Computed values

| Formula | Symmetry | Functional | E<sub>f</sub> [eV/atom] |
|---|---|---|---|
| tetragonal DyCo2SnGe | I4mm | DFT (PBE) | -0.4 |